{"compound": "P-4m2 Si3Ge with 7.5×10²⁰ Mn atoms/cm³ occupying 2.08% of the Si positions", "system": "ordered alloy, periodic neutral dopants, site beside 2 Si and 2 Ge, undoped r2SCAN lattice, site symmetry mm2", "method": "DFT-r2SCAN", "remark": "not checked against measurements; another form is close in energy, and other methods may prefer it", "average first-shell distance around manganese [angstrom]": 2.435, "shortest bond length around Mn [angstrom]": 2.413, "longest Mn nearest-neighbor bond length [angstrom]": 2.457, "displacement of the Mn atom from its ideal lattice site [angstrom]": 0.07, "mag. moment/dopant [Bohr magnetons]": 3, "mean NN distance d_NN of the replaced atom (undoped host) [angstrom]": 2.379}